Relaxed structures from a DFT study of an Al vacancy near the interface of pseudomorphic Al0.25Ga0.75N on GaN(0001)

They can include metastable forms and reference structures, such as a clean host or a free molecule. Learned potentials proposed many of the starting structures, and made any amorphous part.

A periodic cell (Al19Ga140N160, charge +3), relaxed in HSE06:
319
Lattice="12.7344 0 0 0 11.0283 0 0 0 25.7721" pbc="T T T"
N 6.356 7.358 0.642
N 3.172 1.847 0.671
N 6.356 1.85 0.713
N 9.536 1.845 0.668
N 12.72 1.847 0.715
N 1.577 4.601 0.715
N 4.766 4.608 0.699
N 7.945 4.612 0.688
N 11.131 4.6 0.715
N 3.174 7.36 0.703
N 9.528 7.356 0.688
N 12.718 7.36 0.671
N 1.578 10.117 0.718
N 4.765 10.114 0.703
N 7.942 10.112 0.698
N 11.124 10.114 0.714
Ga 4.758 0.928 1.347
Ga 7.95 0.926 1.347
Ga 3.174 3.68 1.346
Ga 9.534 3.679 1.343
Ga 1.575 6.443 1.347
Ga 4.77 6.446 1.343
Ga 7.937 6.445 1.345
Ga 11.13 6.444 1.344
Ga 6.353 9.188 1.343
Ga 1.585 0.931 1.351
Ga 11.124 0.929 1.351
Ga 6.356 3.689 1.351
Ga 12.723 3.682 1.365
Ga 3.172 9.197 1.356
Ga 9.533 9.194 1.351
Ga 12.72 9.192 1.353
N 1.585 0.926 3.299
N 4.766 0.923 3.295
N 7.952 0.922 3.295
N 11.131 0.924 3.299
N 3.178 3.68 3.295
N 6.36 3.683 3.296
N 9.539 3.68 3.292
N 12.725 3.681 3.307
N 1.582 6.44 3.295
N 4.771 6.44 3.291
N 7.947 6.439 3.291
N 11.132 6.44 3.293
N 3.176 9.194 3.3
N 6.359 9.19 3.291
N 9.54 9.192 3.297
N 12.725 9.193 3.299
Ga 3.177 1.843 3.94
Ga 6.359 1.842 3.934
Ga 9.542 1.843 3.94
Ga 12.726 1.841 3.94
Ga 1.586 4.6 3.937
Ga 4.769 4.601 3.937
Ga 7.951 4.601 3.938
Ga 11.132 4.6 3.937
Ga 3.177 7.356 3.937
Ga 6.359 7.356 3.942
Ga 9.541 7.355 3.938
Ga 12.725 7.356 3.94
Ga 1.584 10.114 3.937
Ga 4.769 10.113 3.937
Ga 7.949 10.112 3.937
Ga 11.133 10.113 3.937
N 3.181 1.84 5.894
N 6.364 1.841 5.89
N 9.547 1.841 5.894
N 12.731 1.839 5.894
N 1.59 4.597 5.892
N 4.774 4.598 5.893
N 7.956 4.598 5.894
N 11.138 4.597 5.894
N 3.182 7.353 5.892
N 6.365 7.353 5.896
N 9.546 7.353 5.894
N 12.73 7.353 5.894
N 1.589 10.111 5.892
N 4.774 10.111 5.892
N 7.955 10.11 5.893
N 11.138 10.11 5.893
Ga 1.59 0.92 6.526
Ga 4.773 0.921 6.525
Ga 7.955 0.92 6.523
Ga 11.14 0.92 6.525
Ga 3.181 3.677 6.525
Ga 6.365 3.677 6.527
Ga 9.547 3.678 6.527
Ga 12.732 3.678 6.524
Ga 1.59 6.434 6.524
Ga 4.772 6.435 6.527
Ga 7.956 6.434 6.53
Ga 11.139 6.435 6.527
Ga 3.181 9.192 6.524
Ga 6.364 9.191 6.527
Ga 9.547 9.191 6.527
Ga 12.732 9.192 6.524
N 1.595 0.918 8.487
N 4.777 0.918 8.486
N 7.959 0.917 8.485
N 11.144 0.917 8.486
N 0.004 3.675 8.488
N 3.185 3.675 8.485
N 6.37 3.674 8.493
N 9.551 3.675 8.491
N 1.595 6.431 8.485
N 4.778 6.432 8.491
N 7.961 6.431 8.496
N 11.144 6.433 8.491
N 0.003 9.19 8.486
N 3.185 9.189 8.487
N 6.367 9.187 8.491
N 9.552 9.187 8.492
Ga 0.004 1.835 9.111
Ga 3.186 1.837 9.112
Ga 6.368 1.832 9.114
Ga 9.552 1.833 9.108
Ga 1.597 4.595 9.113
Ga 4.774 4.593 9.111
Ga 7.961 4.592 9.117
Ga 11.146 4.593 9.108
Ga 9.554 7.35 9.116
Ga 0.006 7.352 9.107
Ga 3.184 7.352 9.111
Ga 6.369 7.35 9.114
Ga 1.594 10.109 9.114
Ga 4.775 10.109 9.112
Ga 7.959 10.109 9.109
Ga 11.148 10.108 9.11
N 0.008 1.831 11.079
N 3.191 1.836 11.079
N 6.371 1.827 11.086
N 9.555 1.828 11.075
N 1.605 4.594 11.082
N 4.778 4.591 11.08
N 7.967 4.59 11.1
N 11.15 4.59 11.078
N 0.013 7.349 11.074
N 3.19 7.349 11.079
N 6.376 7.347 11.093
N 9.558 7.345 11.098
N 1.598 10.107 11.083
N 4.78 10.107 11.081
N 7.961 10.108 11.079
N 11.153 10.106 11.08
Ga 1.602 0.917 11.704
Ga 4.775 0.913 11.709
Ga 7.965 0.914 11.705
Ga 11.151 0.916 11.7
Ga 0.014 3.67 11.688
Ga 3.191 3.669 11.709
Ga 6.362 3.665 11.686
Ga 9.567 3.66 11.689
Ga 1.602 6.431 11.705
Ga 4.774 6.426 11.693
Ga 7.965 6.428 11.699
Ga 11.166 6.426 11.688
Ga 0.01 9.185 11.701
Ga 3.19 9.186 11.699
Ga 6.37 9.194 11.693
Ga 9.557 9.198 11.683
N 1.635 0.934 13.679
N 4.75 0.923 13.69
N 7.993 0.921 13.689
N 11.126 0.93 13.676
N 3.202 3.64 13.69
N 9.574 3.618 13.673
N 0.018 3.671 13.65
N 6.36 3.661 13.66
N 1.585 6.446 13.685
N 4.807 6.442 13.671
N 7.947 6.439 13.739
N 11.204 6.439 13.671
N 0.011 9.15 13.677
N 3.196 9.182 13.668
N 6.37 9.159 13.671
N 9.556 9.2 13.656
Ga 7.972 4.529 14.211
Al 6.343 7.365 14.206
Ga 9.615 7.371 14.209
Ga 0.015 1.835 14.273
Al 3.193 1.836 14.274
Ga 6.368 1.819 14.281
Al 9.562 1.812 14.263
Ga 1.606 4.589 14.28
Ga 4.781 4.601 14.292
Ga 11.167 4.579 14.265
Al 0.031 7.35 14.263
Ga 3.198 7.349 14.293
Ga 1.603 10.109 14.276
Ga 4.78 10.101 14.294
Ga 7.954 10.097 14.288
Ga 11.162 10.109 14.271
N 6.381 7.346 16.139
N 3.203 1.843 16.183
N 9.549 1.811 16.174
N 0.009 1.87 16.242
N 7.95 4.545 16.246
N 11.187 4.564 16.242
N 0.03 7.346 16.173
N 9.591 7.38 16.242
N 1.631 10.094 16.245
N 11.116 10.079 16.244
N 6.374 1.865 16.256
N 1.582 4.575 16.251
N 4.832 4.613 16.29
Ga 7.988 6.416 16.346
N 3.23 7.381 16.282
N 4.772 10.064 16.284
N 7.966 10.052 16.287
Ga 1.609 0.927 16.838
Ga 4.774 0.908 16.84
Ga 7.96 0.897 16.841
Ga 11.155 0.913 16.822
Ga 9.585 3.636 16.811
Al 0.025 3.668 16.832
Ga 3.204 3.677 16.848
Al 6.369 3.663 16.824
Ga 1.62 6.429 16.839
Ga 11.195 6.415 16.81
Ga 0.014 9.182 16.832
Al 3.18 9.194 16.846
Al 9.558 9.189 16.819
Ga 4.839 6.471 16.884
Ga 6.36 9.117 16.882
N 0.021 3.687 18.731
N 6.37 3.665 18.726
N 3.136 9.216 18.736
N 9.539 9.179 18.72
N 4.741 0.897 18.805
N 7.962 0.854 18.814
N 11.126 0.934 18.787
N 1.633 0.967 18.8
N 9.578 3.595 18.784
N 3.249 3.695 18.814
N 11.219 6.427 18.783
N 1.624 6.455 18.804
N 12.727 9.149 18.8
N 4.998 6.682 18.943
N 6.254 8.879 18.942
Ga 6.337 1.771 19.423
Al 9.56 1.753 19.406
Ga 0.014 1.86 19.412
Al 3.195 1.861 19.411
Ga 1.613 4.598 19.418
Ga 4.844 4.649 19.448
Ga 11.181 4.565 19.424
Al 0.077 7.355 19.407
Ga 3.189 7.432 19.448
Ga 7.934 10.006 19.446
Ga 1.575 10.142 19.417
Ga 4.694 10.075 19.449
Ga 11.172 10.142 19.413
Ga 7.967 4.203 19.513
N 6.224 7.436 19.465
Ga 9.896 7.531 19.509
N 6.265 7.412 20.996
N 9.529 1.842 21.283
N 3.17 1.861 21.292
N 7.912 4.584 21.34
N 9.533 7.396 21.337
N 12.707 7.358 21.285
N 6.353 1.889 21.36
N 12.717 1.885 21.36
N 1.548 4.589 21.364
N 4.804 4.603 21.369
N 11.163 4.578 21.361
N 3.137 7.422 21.378
N 1.591 10.111 21.365
N 4.692 10.12 21.378
N 7.962 10.084 21.366
N 11.083 10.094 21.354
Ga 4.722 6.464 21.933
Ga 7.893 6.47 21.859
Ga 6.31 9.221 21.933
Ga 1.584 0.941 21.986
Ga 4.737 0.949 21.995
Ga 7.948 0.932 21.986
Ga 11.127 0.932 21.987
Al -0.001 3.677 21.986
Ga 3.163 3.68 21.985
Al 6.329 3.678 22.002
Ga 9.571 3.659 22.005
Ga 1.556 6.443 21.994
Ga 11.159 6.419 22.006
Al 3.137 9.218 22.004
Al 9.528 9.221 22
Ga 12.716 9.191 21.988
N 7.881 6.477 23.816
N 7.975 0.943 23.92
N 11.09 0.947 23.924
N 1.611 0.953 23.928
N 4.727 0.951 23.93
N 9.532 3.647 23.925
N 3.172 3.651 23.924
N 6.353 3.685 23.862
N 12.718 3.686 23.865
N 1.537 6.462 23.93
N 4.801 6.476 23.872
N 11.154 6.46 23.927
N 6.342 9.146 23.872
N 3.157 9.206 23.874
N 9.532 9.197 23.861
N 12.713 9.159 23.926
Ga 12.72 1.853 24.549
Ga 1.572 4.601 24.55
Ga 4.764 4.611 24.533
Ga 7.934 4.615 24.52
Ga 3.165 7.372 24.536
Al 6.345 7.364 24.526
Ga 9.519 7.363 24.521
Ga 4.749 10.115 24.537
Ga 7.938 10.109 24.532
Al 9.533 1.841 24.556
Al 3.168 1.851 24.557
Ga 6.352 1.85 24.551
Ga 11.137 4.596 24.555
Al 12.717 7.365 24.559
Ga 1.573 10.123 24.553
Ga 11.122 10.116 24.551

A periodic cell (Al19Ga140N160, charge +2, net moment 1 μB), relaxed in HSE06:
319
Lattice="12.7344 0 0 0 11.0283 0 0 0 25.7721" pbc="T T T"
N 6.367 7.335 0.638
N 0 1.824 0.707
N 3.187 1.819 0.659
N 6.367 1.821 0.702
N 9.547 1.819 0.659
N 1.591 4.578 0.708
N 4.778 4.582 0.697
N 7.957 4.582 0.697
N 11.144 4.578 0.708
N 0 7.337 0.659
N 3.19 7.337 0.689
N 9.545 7.337 0.689
N 1.596 10.091 0.701
N 4.781 10.086 0.684
N 7.953 10.086 0.684
N 11.138 10.091 0.701
Ga 1.597 0.906 1.339
Ga 4.771 0.901 1.335
Ga 7.963 0.901 1.335
Ga 11.137 0.906 1.339
Ga 3.184 3.654 1.337
Ga 6.367 3.66 1.347
Ga 9.55 3.654 1.337
Ga 1.589 6.422 1.335
Ga 4.781 6.421 1.336
Ga 7.953 6.421 1.336
Ga 11.146 6.422 1.335
Ga 0 9.17 1.337
Ga 3.186 9.173 1.343
Ga 6.367 9.165 1.335
Ga 9.548 9.173 1.343
Ga 0 3.661 1.355
N 1.594 0.911 3.29
N 4.774 0.908 3.286
N 7.96 0.908 3.286
N 11.14 0.911 3.29
N 0 3.668 3.3
N 3.185 3.665 3.288
N 6.367 3.666 3.293
N 9.549 3.665 3.289
N 1.591 6.427 3.287
N 4.778 6.426 3.285
N 7.955 6.426 3.285
N 11.142 6.427 3.287
N 0 9.18 3.288
N 3.185 9.181 3.29
N 6.367 9.177 3.284
N 9.548 9.181 3.29
Ga 0 1.829 3.934
Ga 3.184 1.829 3.935
Ga 6.367 1.827 3.93
Ga 9.55 1.829 3.935
Ga 1.593 4.588 3.933
Ga 4.775 4.587 3.932
Ga 7.959 4.587 3.932
Ga 11.141 4.588 3.933
Ga 0 7.344 3.935
Ga 3.184 7.343 3.932
Ga 6.367 7.343 3.937
Ga 9.55 7.343 3.932
Ga 1.592 10.101 3.931
Ga 4.776 10.1 3.932
Ga 7.958 10.1 3.933
Ga 11.142 10.101 3.931
N 0 1.836 5.889
N 3.184 1.837 5.889
N 6.367 1.837 5.886
N 9.55 1.837 5.889
N 1.592 4.595 5.888
N 4.775 4.595 5.887
N 7.959 4.595 5.887
N 11.142 4.595 5.888
N 0 7.35 5.889
N 3.184 7.35 5.887
N 6.367 7.351 5.89
N 9.55 7.35 5.887
N 1.592 10.107 5.887
N 4.776 10.107 5.887
N 7.958 10.107 5.888
N 11.142 10.107 5.887
Ga 1.592 0.917 6.525
Ga 4.776 0.918 6.525
Ga 7.958 0.918 6.525
Ga 11.142 0.917 6.525
Ga 0 3.676 6.526
Ga 3.184 3.676 6.526
Ga 6.367 3.676 6.525
Ga 9.55 3.676 6.526
Ga 1.592 6.433 6.526
Ga 4.775 6.432 6.527
Ga 7.959 6.432 6.527
Ga 11.142 6.433 6.527
Ga 0 9.189 6.526
Ga 3.183 9.189 6.526
Ga 6.367 9.19 6.527
Ga 9.551 9.189 6.526
N 1.591 0.924 8.485
N 4.775 0.925 8.485
N 7.958 0.925 8.485
N 11.142 0.924 8.485
N -0.001 3.683 8.488
N 3.184 3.684 8.485
N 6.367 3.684 8.488
N 9.55 3.684 8.486
N 1.592 6.44 8.487
N 4.775 6.44 8.486
N 7.959 6.44 8.486
N 11.142 6.44 8.487
N -0.001 9.196 8.486
N 3.183 9.195 8.488
N 6.367 9.197 8.486
N 9.55 9.195 8.488
Ga 0 1.843 9.116
Ga 3.183 1.846 9.114
Ga 6.367 1.845 9.117
Ga 9.551 1.846 9.114
Ga 1.593 4.603 9.119
Ga 4.774 4.604 9.119
Ga 7.959 4.604 9.119
Ga 11.141 4.604 9.119
Ga 0 7.358 9.118
Ga 3.184 7.357 9.12
Ga 6.367 7.359 9.116
Ga 9.55 7.357 9.12
Ga 1.591 10.116 9.118
Ga 4.775 10.117 9.116
Ga 7.959 10.117 9.116
Ga 11.143 10.116 9.118
N 0 1.848 11.08
N 3.182 1.855 11.076
N 6.367 1.853 11.083
N 9.552 1.855 11.076
N 1.594 4.612 11.085
N 4.774 4.614 11.086
N 7.96 4.614 11.086
N 11.139 4.612 11.086
N 0 7.363 11.083
N 3.185 7.361 11.088
N 6.367 7.367 11.081
N 9.549 7.361 11.088
N 1.59 10.121 11.085
N 4.775 10.124 11.082
N 7.959 10.124 11.082
N 11.143 10.121 11.085
Ga 1.593 0.933 11.708
Ga 4.771 0.936 11.705
Ga 7.962 0.936 11.705
Ga 11.14 0.933 11.708
Ga -0.001 3.689 11.698
Ga 3.184 3.691 11.712
Ga 6.367 3.694 11.702
Ga 9.549 3.691 11.712
Ga 1.591 6.449 11.718
Ga 11.143 6.449 11.718
Ga 4.779 6.451 11.716
Ga 7.954 6.451 11.717
Ga -0.001 9.2 11.714
Ga 3.183 9.201 11.704
Ga 6.367 9.206 11.703
Ga 9.55 9.201 11.704
N 1.622 0.953 13.679
N 4.743 0.959 13.676
N 7.99 0.959 13.676
N 11.111 0.953 13.679
N -0.001 3.695 13.656
N 3.189 3.669 13.687
N 6.366 3.704 13.668
N 9.544 3.669 13.687
N 1.567 6.473 13.696
N 4.815 6.478 13.7
N 7.918 6.478 13.7
N 11.166 6.473 13.696
N -0.001 9.171 13.687
N 3.186 9.202 13.67
N 6.366 9.187 13.676
N 9.546 9.202 13.67
Ga -0.001 1.857 14.281
Al 3.181 1.862 14.266
Ga 6.367 1.861 14.272
Al 9.552 1.862 14.266
Ga 1.588 4.612 14.287
Ga 4.778 4.622 14.294
Ga 7.954 4.622 14.294
Ga 11.145 4.612 14.287
Al -0.001 7.37 14.283
Ga 3.192 7.367 14.301
Al 6.367 7.402 14.275
Ga 9.541 7.367 14.301
Ga 1.593 10.126 14.284
Ga 4.775 10.135 14.275
Ga 7.958 10.135 14.276
Ga 11.14 10.126 14.284
N -0.001 1.889 16.246
N 3.18 1.872 16.168
N 6.367 1.903 16.235
N 9.554 1.872 16.168
N 0 7.362 16.192
N 6.367 7.457 16.212
N 1.561 4.598 16.254
N 4.816 4.628 16.287
N 7.917 4.628 16.287
N 11.172 4.599 16.255
N 3.221 7.39 16.3
N 9.512 7.39 16.3
N 1.629 10.102 16.254
N 4.744 10.131 16.25
N 7.989 10.132 16.251
N 11.104 10.102 16.254
Ga 1.598 0.941 16.834
Ga 11.135 0.94 16.834
Ga 4.763 0.968 16.825
Ga 7.971 0.968 16.825
Al -0.001 3.691 16.84
Ga 3.18 3.697 16.839
Al 6.367 3.689 16.841
Ga 9.553 3.697 16.839
Ga -0.001 9.199 16.842
Al 3.194 9.21 16.835
Al 9.539 9.21 16.835
Ga 1.595 6.45 16.851
Ga 11.139 6.45 16.851
Ga 4.851 6.482 16.854
Ga 7.882 6.483 16.854
Ga 6.367 9.289 16.898
N 6.367 3.643 18.734
N -0.001 3.693 18.738
N 3.249 9.195 18.73
N 9.484 9.194 18.73
N 1.626 0.943 18.794
N 11.107 0.943 18.795
N 4.738 0.966 18.784
N 7.996 0.966 18.784
N 3.193 3.663 18.805
N 9.541 3.663 18.805
N 1.617 6.47 18.819
N 11.117 6.471 18.819
N 0 9.158 18.803
N 5.131 6.471 18.96
N 7.604 6.471 18.959
Ga 4.856 10.132 19.328
Ga 7.877 10.132 19.328
Ga -0.001 1.849 19.404
Al 3.176 1.839 19.401
Ga 6.367 1.821 19.402
Al 9.557 1.839 19.401
Ga 4.809 4.498 19.445
Ga 7.924 4.498 19.445
Ga 1.587 4.598 19.418
Ga 11.146 4.598 19.418
Al 0 7.36 19.405
Ga 3.222 7.412 19.448
Ga 9.512 7.412 19.448
Ga 1.61 10.115 19.4
Ga 11.123 10.115 19.4
N 6.368 6.876 19.565
N 6.367 7.15 20.953
N 3.183 1.809 21.285
N 9.551 1.81 21.286
N 0 7.334 21.287
N 1.631 10.069 21.349
N 4.76 10.051 21.293
N 7.974 10.051 21.293
N 11.103 10.069 21.349
N 6.367 1.841 21.353
N 0 1.858 21.357
N 4.806 4.514 21.372
N 7.928 4.514 21.371
N 1.561 4.559 21.366
N 11.173 4.559 21.366
N 3.195 7.366 21.365
N 9.539 7.366 21.365
Ga 4.743 6.359 21.936
Ga 7.991 6.359 21.936
Ga 6.367 9.197 21.894
Ga 1.594 0.902 21.97
Ga 4.766 0.9 21.957
Ga 7.967 0.901 21.958
Ga 11.14 0.902 21.97
Ga 3.163 3.625 21.985
Al 6.367 3.624 21.996
Ga 9.571 3.625 21.986
Al 0 3.655 21.976
Ga 1.573 6.414 21.976
Ga 11.162 6.415 21.976
Ga 0 9.166 21.966
Al 3.187 9.176 21.957
Al 9.546 9.176 21.957
N 6.367 9.095 23.834
N 3.187 9.171 23.838
N 9.547 9.171 23.838
N 1.626 0.918 23.917
N 4.743 0.905 23.903
N 7.992 0.905 23.903
N 11.108 0.918 23.917
N 3.183 3.613 23.925
N 6.367 3.643 23.867
N 9.551 3.613 23.925
N 0 3.658 23.861
N 1.56 6.435 23.918
N 4.825 6.431 23.867
N 7.91 6.431 23.867
N 11.174 6.435 23.918
N 0 9.133 23.913
Ga 0 1.824 24.535
Al 3.184 1.81 24.541
Ga 6.367 1.808 24.534
Al 9.551 1.811 24.541
Ga 1.585 4.572 24.539
Ga 4.781 4.565 24.53
Ga 7.953 4.565 24.53
Ga 11.149 4.572 24.539
Al 0 7.337 24.541
Ga 3.187 7.341 24.517
Al 6.367 7.322 24.522
Ga 9.547 7.341 24.517
Ga 1.596 10.088 24.529
Ga 4.772 10.075 24.513
Ga 7.962 10.075 24.513
Ga 11.138 10.088 24.529

A periodic cell (Al19Ga140N160, charge +2, net moment 1 μB), relaxed in HSE06:
319
Lattice="12.7344 0 0 0 11.0283 0 0 0 25.7721" pbc="T T T"
N 6.352 7.337 0.642
N 3.17 1.821 0.672
N 6.353 1.825 0.711
N 9.533 1.824 0.667
N 12.718 1.828 0.716
N 1.573 4.581 0.721
N 4.762 4.581 0.714
N 7.941 4.588 0.699
N 11.128 4.582 0.717
N 3.168 7.34 0.71
N 9.527 7.338 0.693
N 12.714 7.341 0.672
N 1.577 10.095 0.715
N 4.766 10.089 0.688
N 7.937 10.088 0.682
N 11.122 10.095 0.71
Ga 1.581 0.909 1.347
Ga 4.758 0.902 1.338
Ga 7.948 0.901 1.336
Ga 11.121 0.909 1.345
Ga 3.168 3.655 1.347
Ga 9.532 3.658 1.342
Ga 1.57 6.424 1.347
Ga 4.766 6.424 1.339
Ga 7.934 6.425 1.341
Ga 11.127 6.426 1.343
Ga 3.172 9.179 1.349
Ga 6.352 9.168 1.335
Ga 9.529 9.176 1.343
Ga 12.717 9.174 1.347
Ga 6.354 3.663 1.353
Ga 12.718 3.663 1.363
N 1.583 0.913 3.296
N 4.765 0.909 3.29
N 7.951 0.908 3.288
N 11.13 0.912 3.295
N 3.175 3.666 3.297
N 6.359 3.668 3.299
N 9.538 3.667 3.292
N 12.723 3.669 3.307
N 1.58 6.428 3.296
N 4.769 6.427 3.29
N 7.946 6.427 3.289
N 11.131 6.428 3.293
N 3.176 9.183 3.296
N 6.358 9.178 3.286
N 9.538 9.181 3.292
N 12.723 9.181 3.296
Ga 3.176 1.829 3.937
Ga 6.358 1.828 3.93
Ga 9.54 1.83 3.935
Ga 12.725 1.829 3.937
Ga 1.584 4.589 3.936
Ga 4.767 4.589 3.934
Ga 7.95 4.589 3.935
Ga 11.13 4.589 3.936
Ga 3.175 7.345 3.932
Ga 6.358 7.345 3.938
Ga 9.539 7.345 3.934
Ga 12.724 7.345 3.938
Ga 1.583 10.102 3.933
Ga 4.768 10.101 3.932
Ga 7.948 10.1 3.932
Ga 11.131 10.102 3.932
N 3.181 1.836 5.89
N 6.364 1.836 5.886
N 9.546 1.837 5.889
N 12.731 1.835 5.891
N 1.589 4.593 5.89
N 4.773 4.594 5.889
N 7.955 4.595 5.89
N 11.138 4.594 5.891
N 3.181 7.349 5.888
N 6.365 7.35 5.891
N 9.546 7.35 5.89
N 12.73 7.349 5.891
N 1.589 10.107 5.887
N 4.774 10.107 5.887
N 7.955 10.106 5.888
N 11.138 10.106 5.888
Ga 1.589 0.917 6.523
Ga 4.773 0.917 6.522
Ga 7.955 0.917 6.52
Ga 11.14 0.917 6.521
Ga 3.181 3.675 6.523
Ga 6.364 3.675 6.524
Ga 9.546 3.675 6.525
Ga 12.732 3.675 6.524
Ga 1.59 6.431 6.523
Ga 4.772 6.432 6.525
Ga 7.956 6.431 6.527
Ga 11.139 6.432 6.526
Ga 3.181 9.188 6.522
Ga 6.364 9.188 6.524
Ga 9.547 9.188 6.524
Ga 12.732 9.189 6.522
N 1.595 0.922 8.481
N 4.777 0.923 8.48
N 7.961 0.923 8.478
N 11.146 0.923 8.479
N 0.004 3.68 8.485
N 3.186 3.681 8.481
N 6.371 3.681 8.486
N 9.552 3.682 8.486
N 1.596 6.436 8.481
N 4.779 6.437 8.484
N 7.962 6.436 8.489
N 11.145 6.438 8.486
N 0.005 9.194 8.48
N 3.186 9.193 8.482
N 6.369 9.193 8.484
N 9.554 9.192 8.487
Ga 0.005 1.841 9.111
Ga 3.186 1.843 9.11
Ga 6.369 1.84 9.11
Ga 9.554 1.84 9.105
Ga 1.598 4.601 9.114
Ga 4.776 4.6 9.111
Ga 7.962 4.6 9.117
Ga 11.147 4.599 9.11
Ga 0.008 7.357 9.109
Ga 3.187 7.356 9.111
Ga 6.37 7.356 9.114
Ga 9.554 7.354 9.116
Ga 1.596 10.114 9.112
Ga 4.777 10.115 9.11
Ga 7.961 10.116 9.107
Ga 11.15 10.115 9.108
N 0.011 1.845 11.074
N 6.373 1.846 11.073
N 9.561 1.846 11.066
N 3.191 1.851 11.071
N 1.606 4.608 11.08
N 4.78 4.606 11.076
N 7.967 4.607 11.094
N 11.153 4.604 11.075
N 0.016 7.361 11.072
N 3.194 7.358 11.074
N 6.378 7.361 11.084
N 9.56 7.356 11.091
N 1.601 10.119 11.076
N 4.782 10.12 11.072
N 7.966 10.123 11.07
N 11.159 10.121 11.071
Ga 1.604 0.928 11.703
Ga 4.778 0.93 11.701
Ga 7.968 0.934 11.698
Ga 11.153 0.931 11.699
Ga 0.015 3.684 11.691
Ga 3.193 3.684 11.711
Ga 6.364 3.682 11.69
Ga 9.567 3.679 11.692
Ga 1.607 6.445 11.712
Ga 4.78 6.442 11.701
Ga 7.965 6.446 11.708
Ga 11.167 6.441 11.694
Ga 0.013 9.198 11.703
Ga 3.192 9.196 11.698
Ga 6.373 9.208 11.694
Ga 9.563 9.21 11.678
N 0.018 3.691 13.649
N 9.571 9.218 13.636
N 1.637 0.949 13.672
N 4.753 0.953 13.666
N 8.001 0.957 13.665
N 11.129 0.953 13.669
N 3.203 3.663 13.685
N 6.364 3.687 13.657
N 9.572 3.651 13.669
N 1.592 6.466 13.688
N 4.817 6.463 13.674
N 7.944 6.468 13.734
N 11.207 6.461 13.672
N 0.018 9.168 13.674
N 3.196 9.192 13.656
N 6.377 9.185 13.659
Ga 7.969 4.563 14.227
Al 6.344 7.401 14.233
Ga 9.613 7.394 14.217
Ga 6.372 1.841 14.278
Al 9.566 1.844 14.261
Ga 0.019 1.854 14.276
Al 3.196 1.856 14.268
Ga 1.607 4.609 14.287
Ga 4.784 4.621 14.303
Ga 11.167 4.603 14.273
Al 0.036 7.37 14.27
Ga 3.211 7.365 14.309
Ga 1.613 10.122 14.281
Ga 4.778 10.13 14.279
Ga 7.973 10.131 14.269
Ga 11.168 10.13 14.271
N 0.016 1.892 16.24
N 3.194 1.866 16.167
N 6.378 1.888 16.241
N 9.565 1.862 16.164
N 11.187 4.595 16.245
N 0.038 7.366 16.177
N 6.377 7.405 16.166
N 9.594 7.41 16.242
N 1.643 10.103 16.245
N 4.747 10.114 16.223
N 8.021 10.117 16.217
N 11.136 10.108 16.237
N 1.577 4.598 16.253
N 4.827 4.626 16.293
N 7.94 4.587 16.256
N 3.252 7.385 16.302
Ga 7.975 6.466 16.382
Ga 1.614 0.938 16.836
Ga 4.769 0.933 16.838
Ga 7.979 0.938 16.838
Ga 11.155 0.943 16.822
Al 0.02 3.69 16.838
Ga 3.192 3.686 16.848
Al 6.363 3.677 16.834
Ga 9.578 3.679 16.827
Ga 11.196 6.445 16.819
Ga 0.025 9.202 16.838
Al 3.208 9.208 16.848
Al 9.566 9.23 16.811
Ga 1.631 6.45 16.856
Ga 4.871 6.476 16.927
Ga 6.384 9.254 16.89
N 0 3.701 18.737
N 6.343 3.655 18.73
N 3.187 9.2 18.741
N 9.568 9.227 18.71
N 6.369 9.376 18.746
N 1.618 0.951 18.798
N 4.703 0.982 18.791
N 8.023 0.99 18.795
N 11.127 0.968 18.787
N 3.176 3.662 18.81
N 9.554 3.678 18.8
N 1.632 6.467 18.821
N 11.214 6.461 18.791
N 0.009 9.162 18.803
N 4.977 6.476 19.044
Al 3.164 1.85 19.411
Ga 6.345 1.773 19.398
Al 9.575 1.829 19.408
Ga 0.014 1.866 19.41
Ga 1.589 4.607 19.426
Ga 11.166 4.6 19.429
Al 0.078 7.37 19.409
Ga 1.611 10.123 19.411
Ga 4.785 10.124 19.376
Ga 7.936 10.125 19.381
Ga 11.179 10.165 19.403
Ga 7.91 4.281 19.516
Ga 4.77 4.523 19.47
Ga 3.227 7.418 19.478
Ga 9.874 7.573 19.504
N 6.237 6.763 19.678
N 6.229 7.153 21.045
N 3.157 1.818 21.298
N 9.539 1.827 21.292
N 12.701 7.343 21.29
N 9.511 7.372 21.335
N 4.702 10.076 21.343
N 7.972 10.064 21.342
N 6.351 1.85 21.355
N 12.717 1.868 21.364
N 4.77 4.513 21.399
N 7.907 4.53 21.374
N 1.537 4.568 21.376
N 11.157 4.567 21.371
N 3.136 7.382 21.406
N 1.599 10.081 21.365
N 11.088 10.078 21.352
Ga 6.321 9.169 21.847
Ga 7.9 6.401 21.907
Ga 1.577 0.908 21.983
Ga 4.741 0.903 21.973
Ga 7.948 0.903 21.97
Ga 11.125 0.913 21.983
Ga 3.137 3.625 22.002
Al 6.321 3.626 22.012
Ga 9.563 3.635 22.007
Al 12.722 3.66 21.988
Ga 1.543 6.422 21.998
Ga 4.675 6.364 21.992
Ga 11.147 6.41 22.001
Al 3.154 9.189 21.989
Al 9.521 9.203 21.983
Ga 12.717 9.176 21.981
N 6.343 9.097 23.826
N 1.604 0.924 23.93
N 4.724 0.918 23.921
N 7.974 0.915 23.916
N 11.089 0.923 23.926
N 3.157 3.616 23.942
N 9.531 3.62 23.934
N 6.347 3.652 23.878
N 12.711 3.662 23.87
N 1.528 6.436 23.939
N 4.784 6.428 23.914
N 7.888 6.439 23.852
N 11.149 6.439 23.928
N 12.712 9.136 23.926
N 3.157 9.176 23.869
N 9.533 9.17 23.853
Ga 6.349 1.814 24.544
Ga 12.716 1.828 24.546
Ga 4.755 4.566 24.549
Ga 7.931 4.579 24.531
Ga 3.155 7.347 24.542
Al 6.34 7.331 24.522
Ga 9.518 7.341 24.524
Ga 1.574 10.095 24.545
Ga 4.758 10.078 24.51
Ga 7.93 10.075 24.505
Ga 11.119 10.092 24.541
Al 3.165 1.814 24.554
Al 9.53 1.814 24.551
Ga 1.564 4.575 24.553
Ga 11.131 4.575 24.553
Al 12.711 7.343 24.557
